{"formula": "Hf3ZrC2Sb2", "sg": "P3m1", "xc": "r²SCAN", "ε2 at 3 eV excluding the intraband (Drude) term": 13, "ε2 at 5 eV excluding the intraband (Drude) term": 11}
{"formula": "YPd4As2", "sg": "P4_2/mnm, No. 136", "xc": "r²SCAN", "ε2 at 3 eV excluding the intraband (Drude) term": 8.9, "ε2 at 5 eV excluding the intraband (Drude) term": 6.1}
{"formula": "HfZr2Sn", "sg": "P4/mmm, No. 123", "xc": "r²SCAN", "ε2 at 0.5 eV excluding the intraband (Drude) term": 70, "ε2 at 0.75 eV excluding the intraband (Drude) term": 55, "ε2 at 1 eV excluding the intraband (Drude) term": 43, "ε2 at 1.25 eV excluding the intraband (Drude) term": 38, "ε2 at 1.5 eV excluding the intraband (Drude) term": 29, "ε2 at 2 eV excluding the intraband (Drude) term": 12}
{"formula": "Hf3Zn2Al", "sg": "P4/mmm, No. 123", "xc": "r²SCAN", "ε2 at 0.5 eV excluding the intraband (Drude) term": 61, "ε2 at 0.75 eV excluding the intraband (Drude) term": 42, "ε2 at 1 eV excluding the intraband (Drude) term": 36, "ε2 at 1.25 eV excluding the intraband (Drude) term": 28, "ε2 at 1.5 eV excluding the intraband (Drude) term": 24, "ε2 at 2 eV excluding the intraband (Drude) term": 20}
{"formula": "GeAs", "sg": "R-3m", "xc": "r²SCAN+rVV10", "ε2 at 3 eV excluding the intraband (Drude) term": 16, "ε2 at 5 eV excluding the intraband (Drude) term": 12}
{"formula": "Zr2Se", "sg": "P63/mmc", "xc": "r²SCAN", "ε2 at 0.5 eV excluding the intraband (Drude) term": 10, "ε2 at 0.75 eV excluding the intraband (Drude) term": 11, "ε2 at 1 eV excluding the intraband (Drude) term": 19, "ε2 at 1.25 eV excluding the intraband (Drude) term": 19, "ε2 at 1.5 eV excluding the intraband (Drude) term": 19, "ε2 at 2 eV excluding the intraband (Drude) term": 21}
{"formula": "Sc2CuAl", "sg": "Amm2, No. 38", "xc": "r²SCAN", "ε2 at 0.5 eV excluding the intraband (Drude) term": 55, "ε2 at 0.75 eV excluding the intraband (Drude) term": 48, "ε2 at 1 eV excluding the intraband (Drude) term": 42, "ε2 at 1.25 eV excluding the intraband (Drude) term": 30, "ε2 at 1.5 eV excluding the intraband (Drude) term": 19, "ε2 at 2 eV excluding the intraband (Drude) term": 12}
{"formula": "PaTcSiH2", "sg": "Cmcm, No. 63", "xc": "r²SCAN", "ε2 at 0.5 eV excluding the intraband (Drude) term": 35, "ε2 at 0.75 eV excluding the intraband (Drude) term": 80, "ε2 at 1 eV excluding the intraband (Drude) term": 63, "ε2 at 1.25 eV excluding the intraband (Drude) term": 36, "ε2 at 1.5 eV excluding the intraband (Drude) term": 23, "ε2 at 2 eV excluding the intraband (Drude) term": 23}
{"formula": "Sc6NiIn2", "sg": "P-62m, No. 189", "xc": "r²SCAN", "ε2 at 0.5 eV excluding the intraband (Drude) term": 30, "ε2 at 0.75 eV excluding the intraband (Drude) term": 24, "ε2 at 1 eV excluding the intraband (Drude) term": 27, "ε2 at 1.25 eV excluding the intraband (Drude) term": 23, "ε2 at 1.5 eV excluding the intraband (Drude) term": 18, "ε2 at 2 eV excluding the intraband (Drude) term": 13}
{"formula": "Mn2Ni3Ir3", "sg": "Pmmm, No. 47", "xc": "r²SCAN", "ε2 at 3 eV excluding the intraband (Drude) term": 22, "ε2 at 5 eV excluding the intraband (Drude) term": 5.9}
{"formula": "Sc4HfNi5", "sg": "P4/mmm", "xc": "r²SCAN", "ε2 at 0.5 eV excluding the intraband (Drude) term": 23, "ε2 at 0.75 eV excluding the intraband (Drude) term": 17, "ε2 at 1 eV excluding the intraband (Drude) term": 16, "ε2 at 1.25 eV excluding the intraband (Drude) term": 9.1, "ε2 at 1.5 eV excluding the intraband (Drude) term": 6.8, "ε2 at 2 eV excluding the intraband (Drude) term": 7.0}
{"formula": "Ti3Nb2B6", "sg": "Cmmm", "xc": "r²SCAN", "ε2 at 0.5 eV excluding the intraband (Drude) term": 39, "ε2 at 0.75 eV excluding the intraband (Drude) term": 29, "ε2 at 1 eV excluding the intraband (Drude) term": 23, "ε2 at 1.25 eV excluding the intraband (Drude) term": 22, "ε2 at 1.5 eV excluding the intraband (Drude) term": 22, "ε2 at 2 eV excluding the intraband (Drude) term": 21}